crystal & space group & case & theory & remark & result \\
\hline
clean (-111)-oriented slab of monoclinic ZrO2 & - & reaction Zr(acac)* + Hacac(g) → Zr(acac)2* + H* (on O) at a top Zr atom (originally bonded to 6 O), cell area 1.33 nm² & RPBE//r2SCAN+rVV10 & not checked against measurements; a state may be metastable; crowded by its periodic images & reaction energy of the ligand's uptake -0.18 eV \\
InGaZnO4 in a low-density amorphous state at 5.53 g/cm³ & - & O atom (bonded to 1 In and 3 Zn; 2.77 Å from the defect) at an O vacancy holding one H (charge -1; as H on metal; the missing O was bonded to 1 In, 1 Ga and 1 Zn; nearest metals Zn at 1.8 Å, In at 2.4 Å, Ga at 2.8 Å, In at 2.9 Å and Zn at 3.0 Å) & DFT (r2SCAN) & such values missed their lab check; a learned potential made the glass; metals trap two of the electrons, and in HSE06 such forms are almost never as stable as charge +1; includes a lasting rearrangement of the glass & quadrupole coupling C_Q of ¹⁷O 1.69 MHz; field-gradient asymmetry η 0.72 \\
VSi2 & P6222 & free-standing [2-1-10] nanowire (d = 0.65 nm), 12 atoms per unit cell, composition V4Si8 & RPBE on rescaled r2SCAN geometries & not checked against measurements; partly reconstructed from the ideal cut & excess energy over the bulk crystal (0 K) 0.912 eV/atom; excess energy per nominal surface area (0 K) 1.85 J/m² \\
adsorbate-free monoclinic ZrO2(-111) surface & - & ordered monolayer of the carboxylic acid C7H6O2 (R-COOH → RCOO* + H*, R = phenyl, H* on a surface anion), molecular coverage 2.25 nm⁻², 1 per periodic cell & rev-vdW-DF2 & this kind of calculation missed its lab check; such changes were mostly too negative & change in work function on coating (the step in the vacuum level, with no band bending) -0.93 eV \\
the gas-phase dissociative ionization e⁻ + InMe2I → InMeI + CH3⁺ + 2 e⁻ & - & - & r2SCAN-D4//ωB97X-D3(BJ) & not checked against measurements & thermochemical threshold energy at 0 K 12.48 eV \\
the reaction Al(CH3)2Cl* → Al(CH3)Cl* + CH3* on Al-terminated Al3Ta(110) & - & - & r2SCAN+rVV10//rev-vdW-DF2 & this method puts whole depositions too far uphill & reaction energy (each species adsorbed separately) 0.37 eV \\
gas-phase ion-pair formation e⁻ + Zn(OtBu)2 → Zn(OtBu)⁻ + OtBu⁺ (rearranged) + e⁻ & - & - & B2GP-PLYP-D3(BJ)//ωB97X-D3(BJ) & not checked against measurements & thermochemical threshold energy at 0 K 7.95 eV \\
aqueous conversion of [NbO(OH)(H2O)4]²⁺ (distorted octahedral, singlet) to [NbO(OH)(H2O)5]²⁺ (pentagonal bipyramidal, singlet) & - & equation balanced using liquid H2O & ωB97M-V/SMD//B3LYP-D4 with no outer waters & not checked against measurements & standard Gibbs energy change at 25 °C 13.8 kJ/mol \\
Cr-substituted polar orthorhombic Hf0.5Zr0.5O2 with Cr on 6.25% of cation sites and 1.56% of the O sites vacant to compensate it & - & zero pressure, one Hf15Zr15Cr2O63 SQS & hybrid DFT (HSE06) & not checked against measurements & theoretical band gap (counting any defect levels) 4.41 eV \\
beta-Si3N4 & - & Sn_Si, charge -1, spin 1/2, about Cs symmetry, nucleus: Si with 4 N at 1.69 to 1.77 Å, 3.0 Å from the atom with the most spin, mean of 2 alike & PBEsol on HSE06 geometries & this charge is never the stable one & net spin on the atom (in its Voronoi cell) 0.007 electrons \\
monoclinic ZrO2(010) sandwiched between TiN(001) electrodes & - & model's 48 O atoms bonded to three Zr in the monoclinic ZrO2(010) in a stack & PBEsol on r2SCAN geometries & atoms' shifts narrowly missed their lab check; one small model of the interface; the stack has a lower, rebuilt form; the stack's own moments are left out; the shift's zero is unsure by a few tenths of an eV & mean initial-state O 1s binding-energy shift (relative to the mean line 3 to 5.5 Å from the metal in the monoclinic ZrO2(010)) -0.01 eV; lowest initial-state O 1s binding-energy shift (relative to the mean line 3 to 5.5 Å from the metal in the monoclinic ZrO2(010)) -0.33 eV; highest initial-state O 1s binding-energy shift (relative to the mean line 3 to 5.5 Å from the metal in the monoclinic ZrO2(010)) 0.29 eV \\
WO(OH)Cl2 on W(110) & - & - & rev-vdW-DF2 & this method missed its lab check; some starts fell apart, so it may be short-lived & formation energy (against W(s), HCl(g), H2O(g) and H2(g)) -4.89 eV \\